{"formula": "lithium niobite (NbLiO2)", "xc": "RPA@r²SCAN", "remark": "doubtful: it includes the strain energy of another functional's geometry", "E_form [eV per atom]": -2.57}